When the (Nb_Hf + Sn_Hf) complex in monoclinic hafnium oxide (P21/c, monoclinic) (charge -2, spin 1/2, about C1 symmetry, nucleus: Nb with 7 O at 1.95 to 2.28 Å, part of the defect and with the most spin) is calculated with PBEsol on HSE06 geometries (remark: not checked against measurements), the eQV_zz/h of the ⁹³Nb nucleus is -93.1 MHz.